DFT results

formula & space group & theory & result \\
\hline
LaPt4Sn3Sr2 & P-4m2, tetragonal & r2SCAN & unscreened Drude plasma frequency ħω_p 3.26 eV; lowest of the three principal unscreened plasma energies 2.29 eV; lowest plasmon excitation energy 12.34 eV; Q_LSP (−ε′/ε″) at 633 nm 0.33; solar-weighted absorptance of an optically thick sample 46 %; visible light transmission (VLT) through a 10 nm film 37 % \\
Mg5IrPt4 & P4/mmm & r2SCAN & unscreened Drude plasma frequency ħω_p 5.39 eV; lowest of the three principal unscreened plasma energies 5.28 eV; lowest plasmon excitation energy 15.74 eV; Q_LSP (−ε′/ε″) at 633 nm 0.78; solar-weighted absorptance of an optically thick sample 28 %; visible light transmission (VLT) through a 10 nm film 29 % \\
Ir & P63/mmc & r2SCAN & unscreened Drude plasma frequency ħω_p 8.86 eV; lowest of the three principal unscreened plasma energies 8.56 eV; Q_LSP (−ε′/ε″) at 633 nm 0.79; solar-weighted absorptance of an optically thick sample 23 %; visible light transmission (VLT) through a 10 nm film 10 %; spectral width of the indefinite-permittivity range 0.00 eV \\
AlAuCu & I4mm, tetragonal & r2SCAN & unscreened Drude plasma frequency ħω_p 7.66 eV; lowest of the three principal unscreened plasma energies 6.47 eV; lowest plasmon excitation energy 15.19 eV; Q_LSP (−ε′/ε″) at 633 nm 0.67; solar-weighted absorptance of an optically thick sample 32 %; visible light transmission (VLT) through a 10 nm film 31 % \\
AlIrPtTi & I-4m2, tetragonal & r2SCAN & unscreened Drude plasma frequency ħω_p 2.41 eV; lowest of the three principal unscreened plasma energies 1.62 eV; lowest plasmon excitation energy 19.67 eV; solar-weighted absorptance of an optically thick sample 46 %; visible light transmission (VLT) through a 10 nm film 17 %; spectral width of the indefinite-permittivity range 0.00 eV \\
PtScZn11 & C2/m, monoclinic & r2SCAN & unscreened Drude plasma frequency ħω_p 5.17 eV; lowest of the three principal unscreened plasma energies 4.86 eV; lowest plasmon excitation energy 12.74 eV; Q_LSP (−ε′/ε″) at 633 nm 0.38; solar-weighted absorptance of an optically thick sample 33 %; visible light transmission (VLT) through a 10 nm film 24 % \\
Cu4Mg4Y3 & Immm, orthorhombic & r2SCAN & unscreened Drude plasma frequency ħω_p 4.14 eV; lowest of the three principal unscreened plasma energies 3.67 eV; lowest plasmon excitation energy 12.05 eV; Q_LSP (−ε′/ε″) at 633 nm 0.60; solar-weighted absorptance of an optically thick sample 31 %; visible light transmission (VLT) through a 10 nm film 31 % \\
Al3Au6Y2 & R-3c, rhombohedral & r2SCAN & unscreened Drude plasma frequency ħω_p 2.94 eV; lowest of the three principal unscreened plasma energies 2.71 eV; lowest plasmon excitation energy 12.06 eV; Q_LSP (−ε′/ε″) at 633 nm 0.42; solar-weighted absorptance of an optically thick sample 40 %; visible light transmission (VLT) through a 10 nm film 32 % \\
Ca2In2SrZn2 & R-3m, rhombohedral & r2SCAN & unscreened Drude plasma frequency ħω_p 2.61 eV; lowest of the three principal unscreened plasma energies 2.18 eV; lowest plasmon excitation energy 10.85 eV; Q_LSP (−ε′/ε″) at 633 nm 0.16; solar-weighted absorptance of an optically thick sample 47 %; visible light transmission (VLT) through a 10 nm film 26 % \\
Sr2PdCu2 & C2/c & r2SCAN & unscreened Drude plasma frequency ħω_p 3.18 eV; lowest of the three principal unscreened plasma energies 2.65 eV; lowest plasmon excitation energy 6.75 eV; Q_LSP (−ε′/ε″) at 633 nm 0.32; solar-weighted absorptance of an optically thick sample 43 %; visible light transmission (VLT) through a 10 nm film 41 % \\
Ag2AuCu & P4mm, tetragonal & r2SCAN & unscreened Drude plasma frequency ħω_p 8.51 eV; lowest of the three principal unscreened plasma energies 7.93 eV; Q_LSP (−ε′/ε″) at 633 nm 4.7; solar-weighted absorptance of an optically thick sample 17 %; visible light transmission (VLT) through a 10 nm film 54 %; spectral width of the indefinite-permittivity range 0.00 eV \\
NiSi2YZn & I-4m2, tetragonal & r2SCAN & unscreened Drude plasma frequency ħω_p 4.26 eV; lowest of the three principal unscreened plasma energies 3.82 eV; lowest plasmon excitation energy 16.62 eV; threshold photon energy ħω_ib for interband absorption 0.45 eV; Q_LSP (−ε′/ε″) at 633 nm 0.03; solar-weighted absorptance of an optically thick sample 47 % \\
Pd4Pt4W & I4/mmm, tetragonal & r2SCAN & unscreened Drude plasma frequency ħω_p 4.82 eV; lowest of the three principal unscreened plasma energies 4.46 eV; Q_LSP (−ε′/ε″) at 633 nm 0.32; solar-weighted absorptance of an optically thick sample 30 %; visible light transmission (VLT) through a 10 nm film 10 %; spectral width of the indefinite-permittivity range 0.00 eV \\
NbTe4Ti & C2/m, monoclinic & r2SCAN+rVV10 & unscreened Drude plasma frequency ħω_p 3.29 eV; lowest of the three principal unscreened plasma energies 1.64 eV; lowest plasmon excitation energy 17.93 eV; solar-weighted absorptance of an optically thick sample 56 %; visible light transmission (VLT) through a 10 nm film 46 %; spectral width of the indefinite-permittivity range 0.00 eV \\
In2Pd4Zr3 & P-3m1, trigonal & r2SCAN & unscreened Drude plasma frequency ħω_p 2.22 eV; lowest of the three principal unscreened plasma energies 2.09 eV; lowest plasmon excitation energy 12.20 eV; solar-weighted absorptance of an optically thick sample 44 %; visible light transmission (VLT) through a 10 nm film 31 %; spectral width of the indefinite-permittivity range 0.00 eV \\
ordered Sr0.4Ca0.6GaSi & P-6m2, hexagonal & r2SCAN & unscreened Drude plasma frequency ħω_p 3.38 eV; lowest of the three principal unscreened plasma energies 2.36 eV; lowest plasmon excitation energy 13.33 eV; solar-weighted absorptance of an optically thick sample 56 %; visible light transmission (VLT) through a 10 nm film 31 %; spectral width of the indefinite-permittivity range 0.00 eV \\